{"formula": "AcB3O6", "sg": "Ibam", "xc": "r2SCAN shifted to the HSE06 gap", "refractive index at long wavelengths": 1.69, "electronic permittivity": 2.86, "refractive index at 589 nm": 1.71, "birefringence at long wavelengths": 0.042, "birefringence at 589 nm": 0.043, "Abbe number": 76}
{"formula": "8-MnP₄", "sg": "C2/c", "xc": "r2SCAN shifted to the HSE06 gap", "refractive index at long wavelengths": 3.74, "electronic permittivity": 14.0, "refractive index at 589 nm": 4.38, "birefringence at long wavelengths": 0.117, "birefringence at 589 nm": 0.323, "onset of direct absorption at 1 per μm [eV]": 1.89}
{"formula": "Se₄SnTl₄", "sg": "P2₁/c", "xc": "r2SCAN+rVV10 shifted to the HSE06 gap", "refractive index at long wavelengths": 3.08, "electronic permittivity": 9.47, "refractive index at 589 nm": 3.83, "birefringence at long wavelengths": 0.077, "birefringence at 589 nm": 0.197, "onset of direct absorption at 1 per μm [eV]": 1.80}
{"formula": "MoO₄Zn", "sg": "C2/c", "xc": "r2SCAN+rVV10 shifted to the HSE06 gap", "refractive index at long wavelengths": 2.25, "electronic permittivity": 5.04, "refractive index at 589 nm": 2.33, "birefringence at long wavelengths": 0.303, "birefringence at 589 nm": 0.343, "Abbe number": 21}
{"formula": "RbAgB2Br8", "sg": "R-3", "xc": "r2SCAN+rVV10 shifted to the HSE06 gap", "refractive index at long wavelengths": 1.89, "electronic permittivity": 3.57, "refractive index at 589 nm": 1.93, "birefringence at long wavelengths": 0.008, "birefringence at 589 nm": 0.008, "Abbe number": 34}
{"formula": "PRhSe", "sg": "P2₁3", "xc": "r2SCAN shifted to the HSE06 gap", "refractive index at long wavelengths": 3.97, "electronic permittivity": 15.7, "refractive index at 589 nm": 5.18, "onset of direct absorption at 1 per μm [eV]": 2.11, "calculated onset above band gap [eV]": 0.26, "onset of direct absorption at 10 per μm [eV]": 2.34}
{"formula": "MgO2", "sg": "Pa-3", "xc": "r2SCAN shifted to the HSE06 gap", "refractive index at long wavelengths": 1.66, "electronic permittivity": 2.76, "refractive index at 589 nm": 1.67, "Abbe number": 67, "onset of direct absorption at 1 per μm [eV]": 6.50, "calculated onset above band gap [eV]": 0.14}
{"formula": "F₄HP", "sg": "P2₁/c", "xc": "r2SCAN+rVV10 shifted to the HSE06 gap", "refractive index at long wavelengths": 1.40, "electronic permittivity": 1.95, "refractive index at 589 nm": 1.40, "birefringence at long wavelengths": 0.012, "birefringence at 589 nm": 0.012, "Abbe number": 110}
{"formula": "Ag₂BaPa₂S₇", "sg": "I4/mmm", "xc": "r2SCAN+rVV10 shifted to the HSE06 gap", "refractive index at long wavelengths": 2.96, "electronic permittivity": 8.76, "refractive index at 589 nm": 3.68, "birefringence at long wavelengths": 0.029, "birefringence at 589 nm": 0.417, "onset of direct absorption at 1 per μm [eV]": 1.36}
{"formula": "La₂O₁₁Ti₄", "sg": "C2/c", "xc": "r2SCAN shifted to the HSE06 gap", "refractive index at long wavelengths": 2.14, "electronic permittivity": 4.56, "refractive index at 589 nm": 2.19, "birefringence at long wavelengths": 0.057, "birefringence at 589 nm": 0.064, "Abbe number": 28}
{"formula": "Br₆Fr₂Mn", "sg": "Fm3̄m", "xc": "r2SCAN+U+rVV10 shifted to the HSE06 gap", "refractive index at long wavelengths": 2.24, "electronic permittivity": 5.03, "refractive index at 589 nm": 1.26, "onset of direct absorption at 1 per μm [eV]": 1.56, "calculated onset above band gap [eV]": 0.25, "onset of direct absorption at 10 per μm [eV]": 1.67}
{"formula": "FOTi", "sg": "Pmmn", "xc": "r2SCAN+U+rVV10 shifted to the HSE06 gap", "refractive index at long wavelengths": 1.89, "electronic permittivity": 3.57, "refractive index at 589 nm": 1.94, "birefringence at long wavelengths": 0.254, "birefringence at 589 nm": 0.299, "onset of direct absorption at 1 per μm [eV]": 3.14}
{"formula": "MnNa₄O₆Sb", "sg": "P1", "xc": "r2SCAN+U shifted to the HSE06 gap", "refractive index at long wavelengths": 1.82, "electronic permittivity": 3.30, "refractive index at 589 nm": 1.86, "birefringence at long wavelengths": 0.161, "birefringence at 589 nm": 0.187, "Abbe number": 20}
{"formula": "Nd₂Rb₃SmTe₆", "sg": "C2/m", "xc": "r2SCAN+rVV10 shifted to the HSE06 gap", "refractive index at long wavelengths": 2.48, "electronic permittivity": 6.16, "refractive index at 589 nm": 2.81, "birefringence at long wavelengths": 0.168, "birefringence at 589 nm": 0.318, "onset of direct absorption at 1 per μm [eV]": 2.66}
{"formula": "CeMn(AsO4)2", "sg": "I-4m2", "xc": "r2SCAN+U shifted to the HSE06 gap", "refractive index at long wavelengths": 1.99, "electronic permittivity": 3.96, "refractive index at 589 nm": 2.09, "birefringence at long wavelengths": 0.104, "birefringence at 589 nm": 0.117, "Abbe number": 8.8}
{"formula": "At₂BrRb₃", "sg": "Immm", "xc": "r2SCAN shifted to the HSE06 gap with spin–orbit coupling", "refractive index at long wavelengths": 1.75, "electronic permittivity": 3.07, "refractive index at 589 nm": 1.81, "birefringence at long wavelengths": 0.004, "birefringence at 589 nm": 0.005, "Abbe number": 18}
{"formula": "BaSe2", "sg": "C2/m", "xc": "r2SCAN+rVV10 shifted to the HSE06 gap", "refractive index at long wavelengths": 2.85, "electronic permittivity": 8.15, "refractive index at 589 nm": 2.50, "birefringence at long wavelengths": 1.598, "birefringence at 589 nm": 0.478, "onset of direct absorption at 1 per μm [eV]": 1.46}
{"formula": "Cl₃KNaRb", "sg": "P2₁/m", "xc": "r2SCAN+rVV10 shifted to the HSE06 gap", "refractive index at long wavelengths": 1.55, "electronic permittivity": 2.41, "refractive index at 589 nm": 1.57, "birefringence at long wavelengths": 0.004, "birefringence at 589 nm": 0.005, "Abbe number": 50}
{"formula": "CsHgKS₂", "sg": "Cmme", "xc": "r2SCAN+rVV10 shifted to the HSE06 gap", "refractive index at long wavelengths": 2.01, "electronic permittivity": 4.05, "refractive index at 589 nm": 2.11, "birefringence at long wavelengths": 0.241, "birefringence at 589 nm": 0.289, "Abbe number": 14}
{"formula": "Sr3ZnRu2O9", "sg": "P-3m1", "xc": "r2SCAN shifted to the HSE06 gap", "refractive index at long wavelengths": 2.50, "electronic permittivity": 6.23, "refractive index at 589 nm": 2.75, "birefringence at long wavelengths": 0.028, "birefringence at 589 nm": 0.064, "onset of direct absorption at 1 per μm [eV]": 2.86}
{"formula": "BaNiO₆Se₂", "sg": "Pnma", "xc": "r2SCAN+U shifted to the HSE06 gap", "refractive index at long wavelengths": 1.89, "electronic permittivity": 3.56, "refractive index at 589 nm": 1.92, "birefringence at long wavelengths": 0.082, "birefringence at 589 nm": 0.088, "Abbe number": 37}
{"formula": "AlF₆Ir", "sg": "R3̄", "xc": "r2SCAN shifted to the HSE06 gap with spin–orbit coupling", "refractive index at long wavelengths": 1.59, "electronic permittivity": 2.52, "refractive index at 589 nm": 1.60, "birefringence at long wavelengths": 0.008, "birefringence at 589 nm": 0.010, "Abbe number": 64}
{"formula": "AcBrO₄W", "sg": "C2/m", "xc": "r2SCAN shifted to the HSE06 gap", "refractive index at long wavelengths": 1.86, "electronic permittivity": 3.45, "refractive index at 589 nm": 1.89, "birefringence at long wavelengths": 0.102, "birefringence at 589 nm": 0.111, "Abbe number": 35}
{"formula": "CsMnS₄Sr", "sg": "P2₁/m", "xc": "r2SCAN+rVV10 shifted to the HSE06 gap", "refractive index at long wavelengths": 2.60, "electronic permittivity": 6.78, "refractive index at 589 nm": 2.44, "birefringence at long wavelengths": 0.317, "birefringence at 589 nm": 0.284, "onset of direct absorption at 1 per μm [eV]": 1.23}